## amorphous Al$_{2}$O$_{3}$ surface with an OH density of 7.2 nm⁻², reaction Ru(dmbd)(CO)3 → Ru(dmbd)(CO)2* + CO (Ru(dmbd)(CO)3 = tricarbonyl(2,3-dimethylbutadiene)ruthenium), 1.11 nm² cell, gas at 10 Pa
transition-state theory on ωB97M-V//r2SCAN+rVV10 results
remark: r2SCAN+rVV10 missed its lab check on sticking probabilities; one patch of a glass that a learned potential made; the slab has a lower form
Arrhenius activation energy of the reaction from the adsorbed state at 250 °C: 1.44 eV
log10 of the first-order rate constant for reaction of the adsorbed species, in s⁻¹, at 250 °C: -1.1
log10 of the back-reaction rate constant in s⁻¹ at 250 °C: 6.2
log10 γ (γ = reaction probability per collision) at 250 °C: -10.7

## silicon–carbon bond scission by the HF$_{2}$⁻ ion in water for SiC or SiCO modeled as the cluster Si(OH)$_{3}$-CH$_{2}$SiH$_{3}$, no further explicit waters, etchant at 1 mol/L, associative path
LC-ωPBE-D3(BJ)/SMD//B3LYP-D4 results
remark: this method missed its lab check; the change with temperature is unreliable; B3LYP-D4 and ωB97M-V disagree, so the saddle may be misplaced; with so few waters the separated reactants lie too high, so the etchant seems too reactive
log10(k$_{Eyring}$/s⁻¹) per bond at 80 °C with 1 mol/L etchant: -8.2

## dissociation of adsorbed Ni(CH$_{3}$NC(CH$_{3}$)NCH$_{2}$) into Ni* and CH$_{3}$NC(CH$_{3}$)NCH$_{2}$* on Ni(111)
RPBE//rev-vdW-DF2 results
forward barrier E$_{a}$,fwd, referenced to the adsorbed reactant: 0.72 eV

## zircon-type HfSiO$_{4}$, oxygen divacancy (Va$_{\mathrm{O}}$–Va$_{\mathrm{O}}$), charge +1, spin 1/2, about C2v symmetry, nucleus: O with 1 Si at 1.63 Å and 2 Hf at 2.03 to 2.28 Å, 5.48 Å from the atom with the most spin, mean of 2 alike
PBEsol on HSE06 geometries results
isotropic hyperfine interaction with the oxygen-17 nucleus: -7.23 MHz
b(¹⁷O) in A∥ = a + 2b: -0.57 MHz
¹⁷O quadrupolar coupling constant C$_{Q}$: -2.84 MHz
spin-up minus spin-down electron count in the atom's Voronoi cell: 0.004 electrons

## monoclinic ZrO$_{2}$ (P2$_{1}$/c), substitutional tellurium impurity at the oxygen site, on the O site with 4 Zr neighbours at a mean 2.21 Å, net spin 1 μB at charge +5 and 0 μB at charge +4, in a metastable form at charge +5
r²SCAN results
remark: it has rearranged away from the named sites; one charge is never the lowest (negative U); an unsure charge correction; the host also self-traps holes; such barriers missed their lab check, and real ones can be far lower
classical h⁺ capture barrier (CCD curve crossing, q$_{initial}$ = +4): 0.10 eV
Marcus hole-capture barrier, q = +4: 0.11 eV

## free-standing (100) film of 5 cation layers cut from body-centred tetragonal (P42/mnm) ZnO, indexed on a 5.5 × 5.5 × 3.3 Å cell, bare
one-shot HSE06 on r2SCAN+rVV10 orbitals and geometries results
remark: this method missed its lab check; the k-mesh can miss a band edge
ionisation energy from the bulk band edge (mean of both faces): 7.16 eV

## Si$_{3}$N$_{4}$ (amorphous, 4.3 NH$_{2}$ + 4.3 NH per nm²), C atom (in C5HF6O2, which has no bond to the surface; bonded to O and 2 C; one of 2 alike) of reacted hexafluoroacetylacetone (enol) (split into C5HF6O2 (with no bond to the surface) and H (on N)), coverage 0.86 per nm²
r2SCAN on r2SCAN+rVV10 geometries results
remark: one small patch, and a learned potential made the glass; the surface is metastable, as it has a lower form; other products may be lower; less sure, as electrons probably drifted into a level that the hole pulls down
q$_{Bader}$(C) with the core hole (hole charge included): -0.20 e
Bader electrons gained by the adsorbate upon core-hole creation (overestimates the charge transfer): 0.10

## Cu (Fm$\bar{3}$m), atomic F_ads on the (111) face, unreconstructed, with the B step (close-packed, with a triangular microfacet), on the vicinal (332) surface with terraces 11.7 Å wide, one F per 7.6 Å of step, with F in the terrace's middle, in an fcc hollow, bonded to 3 Cu of the terrace
GGA-PBEsol results
remark: converged only to about 0.04 eV
WF shift vs. the pristine surface: 0.17 eV

## gas-phase dissociative ionization e⁻ + WO(OMe) → WO⁺ + OCH3 + 2 e⁻
PBE0-D3(BJ)//ωB97X-D3(BJ) results
remark: not checked against measurements
reaction threshold energy from thermochemistry at 0 K: 12.24 eV

## gas-phase reaction Al(NEt2)3 + H2S → Al(NEt2)2(SH) + HNEt2
ωB97M-V//PBE0-D3(BJ) results
remark: not checked against measurements; the reactants first form a complex; the barrier from the reactants' complex may be much higher
enthalpy of activation at 298 K (one step, relative to separated reactants): -12.8 kJ mol⁻¹
one-step free-energy barrier at T = 298 K and p = 1 bar, measured from the isolated reactants: 36 kJ mol⁻¹
one-step free-energy barrier at T = 500 K and p = 1 bar, measured from the isolated reactants: 69 kJ mol⁻¹
one-step free-energy barrier at T = 700 K and p = 1 bar, measured from the isolated reactants: 103 kJ mol⁻¹

## As-site-doped GaAs (F-43m) with 8.1×10²⁰ C atoms per cm³ (3.7% of that sublattice), periodic array of neutral dopants, at the undoped r2SCAN lattice
r²SCAN results
remark: not checked against measurements
Δ(E$_{VBM}$ − E$_{F}$) on switching on spin-orbit coupling for the pristine host in the rigid-band approximation (RBA) at the same p-type carrier density: 0.097 eV

## diamond cubic Si (Fd-3m), Ag on Si's site
r2SCAN with HSE06 band edges results
maximum stable charge state: 1 e
minimum stable charge q$_{min}$: -1 e